Calculated properties

According to r2SCAN+rVV10, RhCo5 (P-62m) has a DOS within ~0.2 eV of E_F of 0.740 states/eV per atom, a near-E_F spin polarization of -70.57 %, a maximum site-projected spin moment of 1.932 μB and an orbital contribution to the magnetic moment of the most magnetic element of 0.093 μB.